| Crystal | System | Method | Remark | Result |
|---|---|---|---|---|
| α-cristobalite SiO2(101) surface with 4.9 single silanol groups/nm² | reaction O-GaCl2* + H2O → O-GaCl(OH)* + HCl (co-reactant's ligand exchange; following O-H* + GaCl3 → O-GaCl2* + HCl; the grafted Ga is bonded to one O and one OH of the surface), 1.63 nm² cell | transition-state theory on HSE06-D3(BJ)//r2SCAN+rVV10 | r2SCAN+rVV10 missed its lab check on barriers; a higher saddle may lie on the way | common logarithm of the reaction rate in s⁻¹ per open site under 1 Torr of reactant gas at 200 °C -4.0; common logarithm of the reaction rate in s⁻¹ per open site under 1 Torr of reactant gas at 300 °C -3.0; common logarithm of the reaction rate in s⁻¹ per open site under 1 Torr of reactant gas at 400 °C -2.3; log10 of the rate constant (s⁻¹) for reaction from the adsorbed state at 100 °C -6.3; log10 of the rate constant (s⁻¹) for reaction from the adsorbed state at 200 °C -2.3; log10 of the rate constant (s⁻¹) for reaction from the adsorbed state at 300 °C 0.3 |
| β-Si3N4(0001) with F and NH coverages of 6.0 and 6.0 nm⁻², respectively | ligand transfer F* + GeCl4 → Cl* + GeFCl3, which hands Cl to a top Si atom (originally bonded to 3 N and 1 F), 1.50 nm² cell | transition-state theory on r2SCAN+rVV10 | this method missed its lab check on barriers | log10 of the gas-surface reaction rate per open site in s⁻¹ at 1 Torr and 150 °C, gas phase as the initial state -24.7; log10 of the gas-surface reaction rate per open site in s⁻¹ at 1 Torr and 250 °C, gas phase as the initial state -19.8; log10 of the gas-surface reaction rate per open site in s⁻¹ at 1 Torr and 350 °C, gas phase as the initial state -16.4; log10 of the rate constant (s⁻¹) from the adsorbed state at 150 °C -17.8; log10 of the rate constant (s⁻¹) from the adsorbed state at 250 °C -12.1; log10 of the rate constant (s⁻¹) from the adsorbed state at 350 °C -8.3 |
| HfF4(100) | ligand transfer F* + SiI4 → I* + SiFI3, which hands I to a top Hf atom (originally bonded to 6 F), 1.52 nm² cell | transition-state theory on HSE06-D3(BJ)//r2SCAN+rVV10 | r2SCAN+rVV10 missed its lab check on barriers | log10 of the gas-surface reaction rate per open site in s⁻¹ at 1 Torr and 150 °C, gas phase as the initial state -3.9; log10 of the gas-surface reaction rate per open site in s⁻¹ at 1 Torr and 250 °C, gas phase as the initial state -3.4; log10 of the gas-surface reaction rate per open site in s⁻¹ at 1 Torr and 350 °C, gas phase as the initial state -2.9; log10 of the rate constant (s⁻¹) from the adsorbed state at 150 °C 0.4; log10 of the rate constant (s⁻¹) from the adsorbed state at 250 °C 2.6; log10 of the rate constant (s⁻¹) from the adsorbed state at 350 °C 4.1 |
| biaxially strained (+3.0%) GaN(0001) with H termination outside the reaction site | reaction NH3(g) + CH3* → NH2* + CH4(g) (exchange with a surface group; the molecule's H atom bonds to the surface group's C atom, and the rest of the molecule stays on the surface) at a surface Ga atom, H on three top atoms in four, a neighbouring Ga bears H, 1.11 nm² cell | transition-state theory on r2SCAN+rVV10 | not checked against measurements | common logarithm of the barrier-crossing frequency per free site, in s⁻¹, from the gas at 1 Torr and 700 °C 4.3; common logarithm of the barrier-crossing frequency per free site, in s⁻¹, from the gas at 1 Torr and 900 °C 4.0; common logarithm of the barrier-crossing frequency per free site, in s⁻¹, from the gas at 1 Torr and 1100 °C 3.8; log10 of the rate constant in s⁻¹ from the adsorbed state at 700 °C 5.9; log10 of the rate constant in s⁻¹ from the adsorbed state at 900 °C 7.1; log10 of the rate constant in s⁻¹ from the adsorbed state at 1100 °C 8.0 |
| (001)-oriented silicon substrate with a clean 2×1 germanium cap three atomic layers thick | reaction SiH4(g) → SiH3* + H* (dissociative adsorption) at the two atoms of one dimer (bare Ge and bare Ge), 2.36 nm² cell | transition-state theory on r2SCAN+rVV10 | this method missed its lab check on barriers | common logarithm of the barrier-crossing frequency per free site, in s⁻¹, from the gas at 1 Torr and 400 °C 1.0; common logarithm of the barrier-crossing frequency per free site, in s⁻¹, from the gas at 1 Torr and 600 °C 1.7; common logarithm of the barrier-crossing frequency per free site, in s⁻¹, from the gas at 1 Torr and 800 °C 2.1; common logarithm of the barrier-crossing frequency per free site, in s⁻¹, from the gas at 1 Torr and 1000 °C 2.4; log10 of the rate constant in s⁻¹ from the adsorbed state at 400 °C 7.2; log10 of the rate constant in s⁻¹ from the adsorbed state at 600 °C 8.4 |
| F-terminated Si(110) (one F per surface Si atom) | etch step (*Si)(*SiF)SiF2 + HCl(g) → (*Si)SiClF2 + *SiHF (HCl breaking the Si-Si chain bond; once the site has reacted with 1 F2), 1.25 nm² cell | transition-state theory on HSE06-D3(BJ)//r2SCAN+rVV10 with a ωB97M-V cluster correction | r2SCAN+rVV10 missed its lab check on barriers | log10 of the elementary-step rate per free surface site in s⁻¹ from the gas at p = 1 Torr and T = 25 °C -25.7; log10 of the elementary-step rate per free surface site in s⁻¹ from the gas at p = 1 Torr and T = 250 °C -13.6; log10 of the elementary-step rate per free surface site in s⁻¹ from the gas at p = 1 Torr and T = 600 °C -7.0; log10 of the rate constant in s⁻¹ for reaction from the adsorbed state at 25 °C -20.1; log10 of the rate constant in s⁻¹ for reaction from the adsorbed state at 250 °C -6.6 |
| 4H-SiC(11-20) with an adlayer of H | reaction SiH2Cl2(g) + H* → SiH2Cl* + HCl(g) (exchange with a surface group; the molecule's Si atom gives one of its own H atoms to the leaving group, and takes the surface's) at a surface Si atom, 1.07 nm² cell | transition-state theory on HSE06-D3(BJ)//r2SCAN+rVV10 | not checked against measurements; a lower path may exist | common logarithm of the reaction rate in s⁻¹ per open site under 1 Torr of reactant gas at 1100 °C -4.6; common logarithm of the reaction rate in s⁻¹ per open site under 1 Torr of reactant gas at 1350 °C -3.3; common logarithm of the reaction rate in s⁻¹ per open site under 1 Torr of reactant gas at 1600 °C -2.3; log10 of the rate constant (s⁻¹) for reaction from the adsorbed state at 1100 °C 4.3 |
| otherwise hydrogen-terminated Ge(001) 2x1 surface | reaction GeCl4(g) → GeCl3* + Cl* (dissociative adsorption) at the two atoms of one dimer (bare Ge and bare Ge), 2.56 nm² cell | transition-state theory on rev-vdW-DF2//r2SCAN+rVV10 | r2SCAN+rVV10 missed its lab check on barriers | common logarithm of the barrier-crossing frequency per free site, in s⁻¹, from the gas at 1 Torr and 300 °C 2.8; common logarithm of the barrier-crossing frequency per free site, in s⁻¹, from the gas at 1 Torr and 400 °C 2.7; common logarithm of the barrier-crossing frequency per free site, in s⁻¹, from the gas at 1 Torr and 500 °C 2.6; log10 of the rate constant in s⁻¹ from the adsorbed state at 300 °C 10.5; log10 of the rate constant in s⁻¹ from the adsorbed state at 400 °C 10.8; log10 of the rate constant in s⁻¹ from the adsorbed state at 500 °C 11.0 |
| H-covered Ge(001)-2×1 | reaction GeCl2(g) + H* → GeHCl2* (insertion in a surface bond) at a surface Sn atom next to Ge, 2.56 nm² cell | transition-state theory on RPBE//r2SCAN+rVV10 | not checked against measurements | common logarithm of the barrier-crossing frequency per free site, in s⁻¹, from the gas at 1 Torr and 300 °C -7.2; common logarithm of the barrier-crossing frequency per free site, in s⁻¹, from the gas at 1 Torr and 400 °C -5.9; common logarithm of the barrier-crossing frequency per free site, in s⁻¹, from the gas at 1 Torr and 500 °C -5.0 |
| otherwise H-covered diamond(111) | reaction H2O(g) → OH* + H* (dissociative adsorption) at two neighbouring top atoms (bare C and bare C), 0.88 nm² cell | transition-state theory on rev-vdW-DF2//r2SCAN+rVV10 | r2SCAN+rVV10 missed its lab check on barriers; a spin crossing wasn't calculated; a structure isn't fully relaxed; its electronic state is in doubt | common logarithm of the barrier-crossing frequency per free site, in s⁻¹, from the gas at 1 Torr and 700 °C 3.7; common logarithm of the barrier-crossing frequency per free site, in s⁻¹, from the gas at 1 Torr and 900 °C 3.7; common logarithm of the barrier-crossing frequency per free site, in s⁻¹, from the gas at 1 Torr and 1100 °C 3.8; log10 of the rate constant in s⁻¹ from the adsorbed state at 700 °C 10.9 |
| hydroxylated α-Al2O3(0001), with 15.3 bridging OH per nm² | reaction O-Ta(NtBu)(NEt2)2* + H2O → O-Ta(NtBu)(NEt2)(OH)* + HNEt2 (co-reactant's ligand exchange; following O-H* + Ta(NtBu)(NEt2)3 → O-Ta(NtBu)(NEt2)2* + HNEt2; the grafted Ta is bonded to one O and two OH of the surface), 1.37 nm² cell | transition-state theory on rev-vdW-DF2//r2SCAN+rVV10 | r2SCAN+rVV10 missed its lab check on barriers; a higher saddle may lie on the way; a lower path may exist | common logarithm of the reaction rate in s⁻¹ per open site under 1 Torr of reactant gas at 100 °C -6.0; common logarithm of the reaction rate in s⁻¹ per open site under 1 Torr of reactant gas at 200 °C -4.4; common logarithm of the reaction rate in s⁻¹ per open site under 1 Torr of reactant gas at 300 °C -3.3; common logarithm of the reaction rate in s⁻¹ per open site under 1 Torr of reactant gas at 400 °C -2.5; log10 of the rate constant (s⁻¹) for reaction from the adsorbed state at 100 °C -4.2; log10 of the rate constant (s⁻¹) for reaction from the adsorbed state at 200 °C -0.7 |
| (2×2) reconstruction of clean GaAs(111)B | reaction CBr4(g) → CBr3* + Br* (dissociative adsorption) at two atoms of one trimer (bare As and bare As), 1.66 nm² cell | transition-state theory on r2SCAN+rVV10 | this method missed its lab check on barriers; a structure isn't fully relaxed; the path was followed in a higher electronic state | common logarithm of the barrier-crossing frequency per free site, in s⁻¹, from the gas at 1 Torr and 400 °C -4.5; common logarithm of the barrier-crossing frequency per free site, in s⁻¹, from the gas at 1 Torr and 550 °C -3.2; common logarithm of the barrier-crossing frequency per free site, in s⁻¹, from the gas at 1 Torr and 700 °C -2.3; log10 of the rate constant in s⁻¹ from the adsorbed state at 400 °C 3.3; log10 of the rate constant in s⁻¹ from the adsorbed state at 550 °C 5.1; log10 of the rate constant in s⁻¹ from the adsorbed state at 700 °C 6.4 |
| hydroxylated anatase TiO2(001) surface with a terminal OH density of 4.7 nm⁻² | reaction OH* + H2O2 → OOH* + H2O (surface group's replacement), 1.28 nm² cell | transition-state theory on rev-vdW-DF2//r2SCAN+rVV10 | not checked against measurements; a higher saddle may lie on the way; the products lie above the transition state | common logarithm of the barrier-crossing frequency per free site, in s⁻¹, from the gas at 1 Torr and 100 °C 2.2; common logarithm of the barrier-crossing frequency per free site, in s⁻¹, from the gas at 1 Torr and 200 °C 1.9; common logarithm of the barrier-crossing frequency per free site, in s⁻¹, from the gas at 1 Torr and 300 °C 1.8; common logarithm of the barrier-crossing frequency per free site, in s⁻¹, from the gas at 1 Torr and 400 °C 1.7; log10 of the rate constant in s⁻¹ from the adsorbed state at 100 °C 4.4; log10 of the rate constant in s⁻¹ from the adsorbed state at 200 °C 6.2 |
| β-ZrF4(-111) | ligand transfer F* + TiCl4 → Cl* + TiFCl3, which hands Cl to a top Zr atom (originally bonded to 6 F), 1.80 nm² cell | transition-state theory on r2SCAN+rVV10 | this method missed its lab check on barriers; a higher saddle may lie on the way; the products lie above the transition state | log10 of the gas-surface reaction rate per open site in s⁻¹ at 1 Torr and 150 °C, gas phase as the initial state 3.1; log10 of the gas-surface reaction rate per open site in s⁻¹ at 1 Torr and 250 °C, gas phase as the initial state 2.6; log10 of the gas-surface reaction rate per open site in s⁻¹ at 1 Torr and 350 °C, gas phase as the initial state 2.4; log10 of the rate constant (s⁻¹) from the adsorbed state at 150 °C 9.1; log10 of the rate constant (s⁻¹) from the adsorbed state at 250 °C 9.6; log10 of the rate constant (s⁻¹) from the adsorbed state at 350 °C 10.0 |
| YF3(010) | ligand transfer F* + Si(CH3)4 → CH3* + SiF(CH3)3, which hands CH3 to a top Y atom (originally bonded to 8 F), 1.66 nm² cell | transition-state theory on HSE06-D3(BJ)//r2SCAN+rVV10 | r2SCAN+rVV10 missed its lab check on barriers | log10 of the gas-surface reaction rate per open site in s⁻¹ at 1 Torr and 150 °C, gas phase as the initial state -21.9; log10 of the gas-surface reaction rate per open site in s⁻¹ at 1 Torr and 250 °C, gas phase as the initial state -17.6; log10 of the gas-surface reaction rate per open site in s⁻¹ at 1 Torr and 350 °C, gas phase as the initial state -14.7; log10 of the rate constant (s⁻¹) from the adsorbed state at 150 °C -15.9; log10 of the rate constant (s⁻¹) from the adsorbed state at 250 °C -10.7; log10 of the rate constant (s⁻¹) from the adsorbed state at 350 °C -7.2 |
| (111)-oriented β-PbF2 surface | ligand transfer F* + SiCl2(CH3)2 → Cl* + SiFCl(CH3)2, which hands Cl to a top Pb atom (originally bonded to 7 F), 1.35 nm² cell | transition-state theory on rev-vdW-DF2//r2SCAN+rVV10 | r2SCAN+rVV10 missed its lab check on barriers; a barrierless path may exist; a lower path may exist | log10 of the gas-surface reaction rate per open site in s⁻¹ at 1 Torr and 150 °C, gas phase as the initial state 0.0; log10 of the gas-surface reaction rate per open site in s⁻¹ at 1 Torr and 250 °C, gas phase as the initial state 0.1; log10 of the gas-surface reaction rate per open site in s⁻¹ at 1 Torr and 350 °C, gas phase as the initial state 0.2; log10 of the rate constant for crossing the barrier from the initial state, in s⁻¹, at 150 °C 8.4; log10 of the rate constant for crossing the barrier from the initial state, in s⁻¹, at 250 °C 9.0; log10 of the rate constant for crossing the barrier from the initial state, in s⁻¹, at 350 °C 9.5 |